reaction Mo((CH3)3CN)2(N(CH3)2)2* → Mo((CH3)3CN)(N(CH3)2)2* + (CH3)3CN* on Mo(110) by r2SCAN+rVV10//rev-vdW-DF2 (remark: the same calculation in rev-vdW-DF2 missed its lab check) -> intrinsic activation energy of the surface step, from the adsorbed reactant 0.46 eV, transition-state level on the energy profile, with the gas-phase reactant as zero -4.81 eV
reaction Cu(acac)2* → Cu(CH3C(O)CHC(CH2)O)(acac)* + H* on Al-terminated θ-CuAl2(001) precovered with 5.5 CH3 per nm², 1.83 nm² cell, acac: acetylacetonate by r2SCAN+rVV10//rev-vdW-DF2 (remark: the same calculation in rev-vdW-DF2 missed its lab check on clean surfaces' barriers; a bond is so stretched that an adsorbate may be little more than its pieces; the layer rearranges into a higher form than its reference, and a lower one may exist; the surface itself rearranges) -> intrinsic activation energy of the surface step, from the adsorbed reactant 1.08 eV
reaction Hf(N(CH3)2)2(NH2)* → Hf(N(CH3)2)2* + NH2* on Hf/N-terminated HfN(100) by rev-vdW-DF2 (remark: this method missed its lab check; the program warned about an electronic state) -> intrinsic activation energy of the surface step, from the adsorbed reactant 0.82 eV
CH3CH2CH2* → CH3CH2CH* + H* on Ru(10-11) by rev-vdW-DF2 (remark: this method missed its lab check) -> intrinsic activation energy of the surface step, from the adsorbed reactant 0.42 eV
dissociation of adsorbed MoO(NH3)Cl4 into adsorbed MoO(NH3)Cl3 and Cl on Mo/N-terminated β-Mo2N(001) by r2SCAN+rVV10//rev-vdW-DF2 (remark: the same calculation in rev-vdW-DF2 missed its lab check) -> intrinsic activation energy of the surface step, from the adsorbed reactant 0.37 eV
the reaction Ru(acac)(CO)2* → Ru(CO)2* + acac* on Ru/Si-terminated CsCl-type RuSi(110), acac: acetylacetonate by optB88-vdW//rev-vdW-DF2 (remark: the same calculation in rev-vdW-DF2 missed its lab check; the saddle is mainly another motion than the bond's breaking) -> intrinsic activation energy of the surface step, from the adsorbed reactant 1.43 eV
dissociation of SiCl3N(C(CH3)(NCH(CH3)2))(CH(CH3)2)* into SiCl2N(C(CH3)(NCH(CH3)2))(CH(CH3)2)* and Cl* on the Si-terminated NiSi2(111) surface by RPBE//rev-vdW-DF2 (remark: a lower, chelated state may have been missed; the saddle is mainly another motion than the bond's breaking; the reactant is unbound in this method, so this means little) -> intrinsic activation energy of the surface step, from the adsorbed reactant 1.53 eV
CH2CNHCH* → CH2CNHC* + H* on Rh(111) by rev-vdW-DF2 (remark: this method missed its lab check) -> intrinsic activation energy of the surface step, from the adsorbed reactant 0.77 eV